DFT results

LDA gives W4Ag (I4/mmm) a calculated band gap of 0.00 eV.
PBEsol+D3(BJ) predicts that a (001) slab of FeSi-type BeAu (9.3 Å film) (remark: doubtful) has a density of states within about 0.2 eV of the Fermi level of 0.250 states/eV per atom.
LDA predicts that a boron atom occupying a carbon lattice site (site 2 of 2) in Si₂CGe (P3m1) (25% B) has a density of states within about 0.4 eV of the Fermi level of 0.148 states/eV per atom.
PET-OMat-S (machine-learned potential) gives the (110) surface of AlSb (F-43m) (15.2 Å film) a surface energy of 0.55 J/m².
PET-OMat-S (machine-learned potential) predicts that palladium (Pd) (Fm-3m) has a bulk modulus of 159 GPa. When it is measured, the bulk modulus is 193 GPa (fcc, 298 K, from elastic constants).
AM05 predicts that a sheet of BN (P-6m2) (2 layers) (remark: doubtful) has an electron affinity of 1.57 eV. Experimentally, BN (cubic, F-43m) has an electron affinity of -0.3 eV.
HSE06 predicts that a sheet of As₄S₃Se₃ has a calculated widest gap near the Fermi level of 1.553 eV and a calculated gap between filled and empty levels of 1.553 eV.
PBEsol predicts that AlGa₂P₃ (P3m1) has a calculated widest gap near the Fermi level of 1.512 eV and a calculated gap between filled and empty levels of 1.512 eV.
TPSS predicts that a neutral H vacancy (site 2 of 4) in AlH3 (Pnnm) (48-atom cell) has a net spin moment of the cell of 1 μB and a largest spin moment on one atom of 0.072 μB.
HSE06@PBE predicts that a (11-20) slab of Ag₂BrI (R3m) (4.5 Å film) has a calculated smallest direct gap of 3.243 eV.
PBEsol gives In₂BP₂As (I-4m2) (remark: doubtful) a density of states within about 0.2 eV of the Fermi level of 0.072 states/eV per atom.
PBE predicts that a (010) slab of ZnMgO₂ (Cm) (6.5 Å film) has an electron affinity of 3.52 eV.